Simulation summary

| Crystal | System | Method | Normal stress at 16.5% strain [GPa] | Normal stress at 17.25% strain [GPa] |
|---|---|---|---|---|
| Σ51 (117)[1-10] symmetric tilt grain boundary in fcc Cu | tension ⊥ GB, T = 0 K, fixed lateral cell, 48-site bicrystal, min. width 2.5 Å, GB–GB distance 12 Å, E_cut 450 eV, ε vs. clean bicrystal length, tension > 0 | r²SCAN | 17.3 | 17.5 |